First-principles data

cubic rubidium silver scandium iodide Rb₂AgScI₆ (Fm3̄m) by r²SCAN+rVV10 -> Rb 4p orbital occupancy per atom 6.0, occupied Rb 4p band centre relative to the VBM -10.46 eV, Ag 4d orbital occupancy per atom 9.9, occupied Ag 4d band centre relative to the VBM -2.82 eV, Sc 3d orbital occupancy per atom 1.7, I 5p orbital occupancy per atom 5.5
rhombohedral actinium americium nitride AcAmN₂ (R3̄m) by r2SCAN -> Am 5f orbital occupancy per atom 6.3, mean energy of the filled americium 5f states measured from the Fermi level -0.85 eV, N 2p orbital occupancy per atom 3.9, mean energy of the filled nitrogen 2p states measured from the Fermi level -2.30 eV